r²SCAN+D4 gives tetragonal Pt5AlTe2 [I4/mmm] a net magnetization of 0.00 μ_B/atom.
DFT-r2SCAN predicts that Nd2ReC2 [Pnma] (remark: 4f moments left out) has a net magnetization of 0.00 μ_B/atom.
DFT-HSE06 gives cubic ScCuSn [F-43m] a net magnetization of 0.00 μ_B/atom.
DFT-r2SCAN predicts that rhombohedral MnGe5Te6Se [R3m] (remark: the magnetic order is undecided) has a net magnetization of 0.00 μ_B/atom.
r²SCAN+rVV10 gives rhombohedral PbGe2I6 [R-3] a net magnetization of 0.00 μ_B/atom.
r²SCAN+rVV10 gives tetragonal Cu2HgSnSe4 [P-4m2] a net magnetization of 0.00 μ_B/atom.
r²SCAN+U gives cubic MoF3 [Pm-3m] a net magnetization of 0.00 μ_B/atom.
DFT-HSE06 gives tetragonal CuZn2Au3Si2Te8 [P-4] a net magnetization of 0.00 μ_B/atom.
DFT-r2SCAN predicts that Hf6O [P-31c] has a net magnetization of 0.00 μ_B/atom.
DFT-r2SCAN predicts that hexagonal Zr7N6H2 [P63/mmc] has a net magnetization of 0.00 μ_B/atom.
r²SCAN+rVV10 predicts that cubic Ca2PtAg [Fm-3m] has a net magnetization of 0.00 μ_B/atom.
r²SCAN+rVV10 gives HgZn4Te5 [Cmc21] a net magnetization of 0.00 μ_B/atom.
DFT-r2SCAN predicts that triclinic Ni3CoO7 [P-1] has a net magnetization of 0.09 μ_B/atom.
DFT-r2SCAN gives defect pyrochlore CsW2O6 a net magnetization of 0.11 μ_B/atom.
r²SCAN0 predicts that orthorhombic AlSnF5 [P212121] has a net magnetization of 0.00 μ_B/atom.
r²SCAN+rVV10 predicts that cubic BiCoTe [P213] has a net magnetization of 0.00 μ_B/atom.
r²SCAN+rVV10 gives tetragonal TlGaAl2As4 [P-421m] a net magnetization of 0.00 μ_B/atom.
DFT-r2SCAN gives orthorhombic BaFe2S3 [Pmc21] a net magnetization of 0.00 μ_B/atom.
DFT-r2SCAN gives hexagonal Pa2Fe3Co [P63/mmc] a net magnetization of 0.98 μ_B/atom.
DFT-PBEsol gives triclinic Mg5Al14Si5P24 [P1] a net magnetization of 0.00 μ_B/atom.
r²SCAN+rVV10 gives cubic Nd2CdTe4 [Fd-3m] (remark: 4f moments left out) a net magnetization of 0.00 μ_B/atom.
DFT-r2SCAN gives YScSe3 [Pnma] a net magnetization of 0.00 μ_B/atom.
r²SCAN+rVV10 gives tetragonal KSmO2 [I41/amd] (remark: 4f moments left out) a net magnetization of 0.00 μ_B/atom.
vdW-DF-cx predicts that Sn2S3 [R-3m] has a net magnetization of 0.00 μ_B/atom.